Crystal & Space group & Method & Theoretical band gap [eV] & observed \\
\hline
CuHfSnS₄ & No. 74 & r²SCAN & 0.00 & - \\
CsTl₂Br₂Cl & No. 139 & HSE & 3.53 & - \\
SrCaMgAs₂ & No. 36 & HSE & 1.53 & - \\
NaVBr₄ & No. 2 & HSE & 2.41 & - \\
KBa₂Ta₃O₁₀ & No. 123 & HSE & 3.48 & KBa2Ta3O10 (phase not stated): band gap = 3.5 eV (powder) \\
Cs₂CdSn & No. 63 & HSE & 0.63 & - \\
GaV₂O₆ & No. 8 & HSE & 1.87 & - \\
Y₂Zn₂Sn & No. 65 & r²SCAN & 0.00 & - \\
V2FeSi2 & C2/m & HSE & 0.00 & - \\
RbNa₂Ge₂Br₇ & No. 44 & HSE & 1.89 & - \\
CsLaP4O12 & P21 & r²SCAN & 6.07 & - \\
Ge₃As₂P & No. 12 & HSE & 0.99 & - \\